Calculated properties

[r2SCAN+rVV10] tetragonal BaAgS2 [P4/mmm]: interband ε_2 at 0.5 eV = 0.93, interband ε_2 at 0.75 eV = 2.4, interband ε_2 at 1 eV = 3.8, interband ε_2 at 1.25 eV = 4.5, interband ε_2 at 1.5 eV = 4.5, interband ε_2 at 2 eV = 1.9